With HSE06-D3//r2SCAN+rVV10, we obtain for InMe3 adsorbed on fluorinated monoclinic HfO2(001), with 7.6 bridging F per nm² (coverage 0.95 per nm², intact) (remark: not checked against measurements; one of several forms of this termination; the surface is metastable, as it has a lower form) an adsorption energy (negative if bound) of -1.25 eV.
Calculations on NH3 on β-Si3N4(0001) with 6.0 Si-H and 6.0 NH per nm² (coverage 0.67 per nm², intact) with RPA+rSE@PBEsol//r2SCAN+rVV10 (remark: not checked against measurements) yield an adsorption energy (negative if bound) of -0.33 eV.
Calculations on AlCl(ads) on (Al,Ni)-terminated NiAl(110) with O preadsorbed at 10.7 nm⁻² (0.94 nm² cell) with r2SCAN+rVV10//rev-vdW-DF2 (remark: the same calculation in rev-vdW-DF2 missed its lab check on clean surfaces) yield an adsorption energy E_ads (negative = bound) of -4.74 eV and a change in adsorption energy relative to the clean surface (positive = weaker binding) of -1.87 eV.
With r2SCAN+rVV10//rev-vdW-DF2, we obtain for PH3 adsorbed on Si-terminated CoSi2(111) (remark: the same calculation in rev-vdW-DF2 missed its lab check) an adsorption energy E_ads (negative = bound) of -1.57 eV.
With vdW-DF2, we obtain for BuSH adsorbed on bare TiN(100) (coverage 0.86 per nm², intact) (remark: the same calculation in r2SCAN+rVV10 missed its lab check) an adsorption energy (negative if bound) of -0.79 eV.
Calculations on HNMe2 adsorbed on bare rutile TiO2(110) (coverage 0.87 per nm², intact) with ωB97M-V//r2SCAN+rVV10 (remark: depends on the slab's thickness) yield an adsorption energy (negative if bound) of -1.82 eV.
Calculations on H2O2 adsorbed on freestanding monolayer h-BN (coverage 0.74 per nm², intact) with RPBE-D3//r2SCAN+rVV10 (remark: not checked against measurements) yield an adsorption energy (negative if bound) of -0.19 eV.
With rev-vdW-DF2, we obtain for Al(CH3)ClF surface species on an Al3Ta(110) slab with aluminum termination (remark: this method missed its lab check) an adsorption energy E_ads (negative = bound) of -2.05 eV and a formation energy relative to Al(s), CH4(g), HCl(g), HF(g) and H2(g) of -3.84 eV.